Simulation summary

Formula & Symmetry & System & Functional & Remark & Result \\
\hline
LiCa4B3N6 & Im-3m & - & PBEsol & without LO-TO splitting & top optical phonon 1734 cm⁻¹ \\
Co3Rh & Pm-3m & on the lattice of Ir3Rh & HSE06 & doubtful: the run may have ended in a false, metastable or unconverged electronic or spin state & net moment 1.81 μB per atom \\